We ran rev-vdW-DF2 on the splitting of adsorbed Ir(acac)(CO)2 into Ir(CH3C(O)CC(CH3)O)(CO)2* and H* on Ir(211) with a preadsorbed Si density of 2.2 per nm² (1.82 nm² cell, acac: acetylacetonate) (remark: this method missed its lab check on clean surfaces' barriers) and found that its activation energy from the adsorbed reactant is 0.70 eV and its transition-state energy relative to the gas-phase reactant is -2.68 eV.
When the reaction MoCp2Cl2* → Mo(cyclo[CCHCHCHCH])CpCl2* + H* on Mo(110) precovered with 14.3 Al per nm² (supercell area of 1.75 nm²) is calculated with optB88-vdW//rev-vdW-DF2 (remark: the same calculation in rev-vdW-DF2 missed its lab check on clean surfaces' barriers), the activation energy from the adsorbed reactant is 0.58 eV and the transition-state energy relative to the gas-phase reactant is -1.06 eV.
We ran optB88-vdW//rev-vdW-DF2 on the reaction Hf(N(CH3)2)4(NH2)* → Hf(N(CH3)2)3(NH2)* + N(CH3)2* on Hf/N-terminated HfN(100) (remark: the same calculation in rev-vdW-DF2 missed its lab check) and found that its activation energy from the adsorbed reactant is 0.68 eV.
We ran optB88-vdW//rev-vdW-DF2 on the reaction Ru(dmbd)(CO)3* → Ru(CH3C(CH2)C(CH2)CH2)(CO)3* + H* on Al-terminated RuAl(100) precovered with 14.9 Al per nm² (1.61 nm² cell, dmbd: 2,3-dimethylbutadiene) (remark: the same calculation in rev-vdW-DF2 missed its lab check on clean surfaces' barriers; the surface itself rearranges; an adsorbed state may be short-lived; the barrier may be far too high, as the path may not begin at the reactant's lowest pose; the layer is metastable; DFT didn't follow the whole path) and found that its activation energy from the adsorbed reactant is 1.54 eV.